Compound; Symmetry; Method; Result
monoclinic TiNi6Zn3; P21/m; DFT-r2SCAN; "average Bader volume of Ti 9.2 Å^3; average Bader volume of Ni 12.2 Å^3; average Bader volume of Zn 11.1 Å^3"
tetragonal VPt2Ag; P4/mmm; DFT-r2SCAN; "average Bader volume of V 9.1 Å^3; average Bader volume of Pt 18.3 Å^3; average Bader volume of Ag 15.3 Å^3"